Calculated properties

Within HSE, a neutral vacancy on the Al sublattice in AlC2Hf4Se (space group P-6m2, no. 187) (cell size N_atoms = 32) is found to have a density of states within about 0.4 eV of the Fermi energy of 0.239 states/eV per atom.